Simulation summary

formula, system, functional, remark, Zr-91 spin-dipolar hyperfine constant A_dip (A∥ = A_iso + 2A_dip) [MHz]
monoclinic ZrO2, "missing Zr atom, charge -3, spin 1/2, about C1 symmetry, nucleus: Zr with 7 O at 2.07 to 2.25 Å, 3.2 Å from the atom with the most spin", PBEsol on HSE06 geometries, this charge is never the stable one; the isotropic part lacks core polarization, -0.11